Calculated properties

With DFT (r2SCAN), we obtain for a substitutional nitrogen impurity (N_O) in amorphous InGaZnO4 (charge -1, as a nitride ion, with N bonded to Zn at 1.89 Å, Zn at 1.89 Å, Zn at 1.99 Å, In at 2.07 Å) (remark: a learned potential made the glass) a highest harmonic vibrational frequency of the defect atoms (host fixed) of 678 cm-1 and a net charge on that N (Bader partitioning) of -1.47 e.

With DFT (r2SCAN), we obtain for the chlorine-on-oxygen substitutional defect in amorphous indium-gallium-zinc oxide (In:Ga:Zn molar ratio of 2:1:1) (charge -1, as a chloride ion, with two electrons trapped near it, with Cl bonded to Ga at 2.33 Å, Zn at 2.34 Å, Ga at 2.50 Å) (remark: a learned potential made the glass) a highest harmonic vibrational frequency of the defect atoms (host fixed) of 280 cm-1 and a net charge on that Cl (Bader partitioning) of -0.63 e.

Calculations on Cl_O in amorphous In-Ga oxide (In:Ga = 1:2) (charge +1, as a chloride ion, with Cl bonded to Ga at 2.22 Å, In at 2.57 Å, Ga at 2.67 Å, In at 2.99 Å) with DFT (r2SCAN) (remark: a learned potential made the glass) yield a highest harmonic vibrational frequency of the defect atoms (host fixed) of 318 cm-1 and a net charge on that Cl (Bader partitioning) of -0.61 e.

Calculations on a substitutional chlorine impurity (Cl_O) in amorphous Ga2O3 (charge -1, as a chloride ion, with two electrons trapped near it, with Cl bonded to Ga at 2.33 Å, Ga at 2.40 Å) with DFT (r2SCAN) (remark: a learned potential made the glass) yield a highest harmonic vibrational frequency of the defect atoms (host fixed) of 268 cm-1 and a net charge on that Cl (Bader partitioning) of -0.67 e.